Q: What does HSE06 give for a P_As center in thortveitite-type Ca2As2O7 (sublattice concentration 1/6)?
A: The calculated largest gap near E_F is 5.789 eV and the calculated energy gap between occupied and unoccupied states is 5.789 eV.